Computed values

We ran DFT-PBE on ScSnSe$_2$Cl (Pnma) (no spin) and found that its energy of formation is -1.3 eV/atom. We ran DFT-HSE06 on NaHF2 (R-3m) and found that its calculated band gap is 9.2 eV.